Calculated properties

SiMe3(NMe2) adsorbed on β-Si3N4(0001) with 6.0 Cl and 6.0 NH per nm², non-dissociative adsorption, θ = 0.67 nm⁻² by ωB97M-V//r²SCAN+rVV10 (remark: not checked against measurements) → adsorption energy (negative if bound) -0.47 eV
iPrOH adsorbed on Si(111), with one CH3 on each top Si atom, non-dissociative adsorption, θ = 0.87 nm⁻² by RPBE-D3//r²SCAN+rVV10 (remark: not checked against measurements) → adsorption energy (negative if bound) -0.26 eV
MoCl₅ adsorbed on hydroxylated β-Ga₂O₃(010) with 5.8 terminal OH and 5.8 bridging OH per nm², non-dissociative adsorption, θ = 0.73 nm⁻² by rev-vdW-DF2//r²SCAN+rVV10 (remark: not checked against measurements; at best metastable, as a reacted form is lower in r2SCAN+rVV10; a bond of the surface opens) → adsorption energy (negative if bound) -1.91 eV
atomic I adsorbed on Si-terminated CoSi2(111) precovered with 0.7 iPr-dad per nm², 1.49 nm² cell, iPr-dad: 1,4-diisopropyl-1,4-diazabutadiene by optB88-vdW//rev-vdW-DF2 (remark: the same calculation in rev-vdW-DF2 missed its lab check on clean surfaces) → adsorption energy (negative if bound) -2.55 eV